Calculated properties

Task: estimate the LDA result for C4NbTa2Ti (space group Cmmm, no. 65) (ε_biax = +0.8% in the (001) plane).
Answer: longest distance from Ti to its first shell of neighbours 2.190 Å and strain normal to the (001) plane -0.460 %

Q: What does PBEsol give for AgInTe4Zn2 (space group I-42m, no. 121)?
A: The lattice constant a is 6.237 Å, the lattice constant c is 12.50 Å, the density is 5.899 g/cm³ and the mean distance to the nearest neighbour is 2.675 Å.

Q: What does r2SCAN+D3(BJ) give for Ba2O6PbSn (space group P4/mmm, no. 123) (-0.5% [110] uniaxial strain) (remark: doubtful: the average over energy may be far from the value at the Fermi level itself, and can even change the other way)?
A: The density of states within about 0.2 eV of the Fermi level is 0.183 states/eV per atom.

Task: estimate the PBE+D3(BJ) result for Mo2SSe2Te (space group P3m1, no. 156) (-1.5% [0001] uniaxial strain).
Answer: volume 19.8 Å³/atom

Q: What does PBE give for Cu2InO4Sc (space group C2/m, no. 12)?
A: The electron effective mass is 0.50 m_e.

Q: What does PW91 give for O8Si3Ti (space group P2/m, no. 10)?
A: The calculated band gap is 1.17 eV.

Q: What does PBEsol give for AgAl6CoCu2 (space group P3m1, no. 156)?
A: The lattice constant a is 4.138 Å, the lattice constant c is 10.02 Å, the density is 5.095 g/cm³, the mean distance to the nearest neighbour is 2.422 Å, the shortest distance from Al to its first shell of neighbours is 2.348 Å and the longest distance from Al to its first shell of neighbours is 3.072 Å.

Q: What does revPBE+D3(BJ) give for ordered Sn0.25Si0.75O2 (space group P3m1, no. 156) (remark: doubtful: it includes the strain energy of another functional's geometry)?
A: The formation energy is -1.94 eV/atom.